Calculations on Ta7VCr2Mn2 [I4mm] with PET-OMat-S (machine-learned potential) yield a transverse sound velocity vt of the polycrystalline aggregate of 2.313 km/s and a ΘD (elastic) of 310.3 K.
Calculations on Sr4Pd8In3Ga [Fmm2] with PET-OMat-S (machine-learned potential) yield a transverse sound velocity vt of the polycrystalline aggregate of 1.679 km/s and a ΘD (elastic) of 193.6 K.
Calculations on monoclinic Li2TlAsSe3S [Cm] with SevenNet-0 (machine-learned potential) (remark: doubtful: it relaxed to a cell whose proportions differ from the given one's by over 8%) yield a transverse sound velocity vt of the polycrystalline aggregate of 1.092 km/s and a ΘD (elastic) of 125.1 K.
Calculations on orthorhombic La4PtNiPd2 [Pmm2] with PET-OMat-S (machine-learned potential) yield a transverse sound velocity vt of the polycrystalline aggregate of 1.287 km/s and a ΘD (elastic) of 148.2 K.
With SevenNet-0+D3(BJ) (machine-learned potential), we obtain for triclinic K3RbAl4As4O2 [P1] a transverse sound velocity vt of the polycrystalline aggregate of 2.086 km/s and a ΘD (elastic) of 243.9 K.
Calculations on monoclinic InGaAl4As6 [Cm] with PET-OMAD-S (machine-learned potential) yield a transverse sound velocity vt of the polycrystalline aggregate of 2.786 km/s and a ΘD (elastic) of 321.6 K.
With PET-OMAD-S (machine-learned potential), we obtain for triclinic TiNb3Mo2Al4 [P1] a transverse sound velocity vt of the polycrystalline aggregate of 3.182 km/s and a ΘD (elastic) of 420.3 K.
With PET-MAD-S 1.6+D3(BJ) (machine-learned potential), we obtain for triclinic CuInSnTeSe3 [P1] a transverse sound velocity vt of the polycrystalline aggregate of 1.774 km/s and a ΘD (elastic) of 194.6 K.
With GGA-PBEsol, we obtain for monoclinic CdHgZnS3 [P21] a transverse sound velocity vt of the polycrystalline aggregate of 1.925 km/s and a ΘD (elastic) of 227.1 K.
With PET-MAD-S 1.6 (machine-learned potential), we obtain for trigonal HfZr2W3N6 [P3] a transverse sound velocity vt of the polycrystalline aggregate of 3.615 km/s and a ΘD (elastic) of 528.0 K.
Calculations on MgCdTeSe [Cc] with HSE yield a transverse sound velocity vt of the polycrystalline aggregate of 1.827 km/s and a ΘD (elastic) of 194.7 K.
Calculations on Sn3Ge2 [Imma] with r²SCAN yield a transverse sound velocity vt of the polycrystalline aggregate of 2.331 km/s and a ΘD (elastic) of 247.6 K.